[r²SCAN+rVV10] UI2Br2 (space group C2/c, #15): number of 6d electrons per uranium atom in filled states = 2.3, number of 5f electrons per uranium atom in filled states = 2.9, DOS-weighted average of E − E_VBM over occupied U 5f states = -0.68 eV, number of 5p electrons per iodine atom in filled states = 5.1, DOS-weighted average of E − E_VBM over occupied I 5p states = -1.50 eV, number of 4p electrons per bromine atom in filled states = 5.2